Simulation summary

We ran DFT-HSE06 on the (11-20) VTa2NbC4 surface in R-3m, No. 166 (film 4.6 angstroms in thickness) and found that its theoretical VBM–CBM gap is 0.0 eV.

We ran HISS on the (110) surface of In2PSb in I-42d (6.6 Å film) and found that its theoretical VBM–CBM gap is 1.0 eV.

We ran DFT-HSE06 on Cd2SnSe2S2 in P1, No. 1 and found that its theoretical VBM–CBM gap is 2.0 eV.

When the (110) Ti4IrRh surface in P4/mmm, No. 123 (film 8.6 angstroms in thickness) is calculated with DFT-HSE06, the theoretical VBM–CBM gap is 0.0 eV.

When the (11-20) Ba4SSe3 surface in R-3m, No. 166 (film 9.2 angstroms in thickness) is calculated with HISS, the theoretical VBM–CBM gap is 3.1 eV.

We ran r2SCAN+D3(BJ) on W4Se7S in Cm, No. 8 and found that its theoretical VBM–CBM gap is 1.1 eV.

When a free-standing 2D crystal of Ti2VSe6 in C2/m, No. 12 (1L) is calculated with HSE06+D3(BJ), the theoretical VBM–CBM gap is 0.0 eV.

We ran HISS on a free-standing 2D crystal of Nb2Mo2S3Se5 in Cm, No. 8 (1L) and found that its theoretical VBM–CBM gap is 0.6 eV.

We ran DFT-HSE06 on K4Pt2Te3Se in Cm, No. 8 and found that its theoretical VBM–CBM gap is 1.7 eV.

When PtAu4 in I4/m is calculated with DFT-HSE06, the theoretical VBM–CBM gap is 0.0 eV.

We ran DFT-PBEsol on the (110) Sc3BiTe2 surface in I4/mmm, No. 139 (film 8.8 angstroms in thickness) and found that its theoretical VBM–CBM gap is 0.0 eV.

We ran HISS on the (11-20) CsCdTlCl6 surface in P312, No. 149 (film 13.6 angstroms in thickness) and found that its theoretical VBM–CBM gap is 4.0 eV.

When the (100) LaPt2Zn2 surface in I4/mmm, No. 139 (film 4.0 angstroms in thickness) is calculated with DFT-HSE06, the theoretical VBM–CBM gap is 0.0 eV.

When the (001) surface of IrBiO4 in P21/c (3.7 Å film) is calculated with r2SCAN+D3(BJ), the theoretical VBM–CBM gap is 0.8 eV.

When a (100)-oriented slab of LaPdGaAl2 (~9 Å thick ({100} of the parent tetragonal lattice), outermost Al replaced by Si) is calculated with DFT-PBEsol, the theoretical VBM–CBM gap is 0.0 eV.

We ran DFT-HSE06 on the (110) Ta3Mo3C4 surface in P4mm, No. 99 (film 6.6 angstroms in thickness) and found that its theoretical VBM–CBM gap is 0.0 eV.